Calculations on the bond-breaking step H2O* → OH* + H* on oxygen-precovered molybdenum (110), 8.0 O nm⁻² (A = 1.12 nm²) with rev-vdW-DF2 (remark: this method missed its lab check on clean surfaces' barriers; the barrier may be too high, as the path starts above the reactants' lowest state; any barrier to entering the layer is left out) yield an energy of the transition state relative to the gas-phase reactant of -0.03 eV.

With r²SCAN+rVV10//rev-vdW-DF2, we obtain for N2H4(ad) → 2 NH2(ad) on Rh(111) (CH2CHCH2 precoverage: 2.0 nm⁻²) (A = 1.01 nm²) (remark: the same calculation in rev-vdW-DF2 missed its lab check on clean surfaces' barriers; any barrier to entering the layer is left out; the slab's lower magnetic state isn't used) an energy of the transition state relative to the gas-phase reactant of -0.97 eV.